Computed values

At the HSE06 level, a •Si≡O3 center with H added close to the SiO2/4H-SiC{0001} interface (4.6 Å into the amorphous SiO2 from interface 1, the Si face, (0001), of 4H-SiC against SiO2) (remark: one site in one model; shallow levels aren't counted; a lower structure may be missing) shows a stable charge across the gap of 4H-SiC of 0.00 e.

At the harmonic transition-state theory on optB88-vdW//rev-vdW-DF2 level, the reaction Cu(hfac)* → Cu* + hfac* on Cu(111) (hfac: hexafluoroacetylacetonate) (remark: the same calculation in rev-vdW-DF2 missed its lab check on barriers) shows a log10 of the forward rate constant in s⁻¹ (200 °C) of 6.4, a log10 of the forward rate constant in s⁻¹ (300 °C) of 7.5, a log10 of the forward rate constant in s⁻¹ (400 °C) of 8.3 and a log10 of the backward rate constant in s⁻¹ (300 °C, per site at unit coverages) of 12.1.